DFT results

* BaFeO3 in R3m, neutral O vacancy, O-rich: r²SCAN formation energy 1.75 eV
* rhombohedral YGaSe2 in R-3m, neutral Se vacancy (V_Se), Se-rich: r²SCAN+rVV10 formation energy 3.90 eV
* Ac8(AsO3)7(AsO4) in P1, neutral O vacancy, O-rich: LDA formation energy 2.29 eV
* hexagonal CaNiO3 in P6322, neutral O vacancy (V_O), O-rich: r²SCAN+U formation energy 1.79 eV